Computed values

Compound; Symmetry; System; Method; Result
Ba2SrRuO6; #148; -; PBEsol; "D(E) averaged from about 0.2 eV below to about 0.2 eV above E_F 0.554 states/eV per atom; spin polarisation of the electronic states near the Fermi level 90.07 %; largest local spin magnetic moment μ_spin 1.237 Bohr magnetons"
Cs2LiVI6; #164; ε = +3% along [0001], all other strain components zero; MS0; total magnetic moment per atom 0.2 μB/atom